crystal & symmetry & method & result & experiment \\
\hline
KCa$_{2}$(HPO$_{4}$)(H$_{2}$PO$_{4}$)$_{3}$·2H$_{2}$O & No. 1 & diffusion Monte Carlo on cohesion (with LDA's fixed nodes, against r2SCAN) & DMC correction to the cohesive energy -0.03 eV atom⁻¹ & - \\
EuS & Pm-3m & r2SCAN & net spin moment 3.50 μB/atom & EuS (rock-salt, Fm-3m): saturation moment per atom 3.44 μB \\
KMo$_{3}$S$_{3}$ & No. 176 & HSEsol & ρ 4.82 g/cm^3; decomposition energy (negative if stable) -96 meV/atom & - \\
KVOF$_{3}$ & No. 38 & constrained RPA (on PBEsol's bands without spin) & cRPA Hubbard U for the frontier d bands 5.7 eV; U/W (cRPA, frontier d bands) 4.27; ratio of the intersite electron-transfer energy cost to the hopping-induced orbital broadening 4.33 & - \\
SrAlAsS & No. 156 & HSE06 & calculated smallest valence-to-conduction band separation at the same k-point 2.47 eV; ρ 3.60 g/cm^3; decomposition energy (negative if stable) 150 meV/atom & - \\
Ba$_{3}$Sb$_{4}$O$_{13}$ & No. 160 & r2SCAN & calculated band-gap energy 0.42 eV & - \\
LiScC & No. 62 & HSE06 & mean atomic volume 11.3 Å3/atom & - \\
U3O8(OH)2 & P-1 & r2SCAN & ρ 6.72 g/cm^3; decomposition energy (negative if stable) -12 meV/atom; cohesive energy per atom 6.10 eV atom⁻¹ & - \\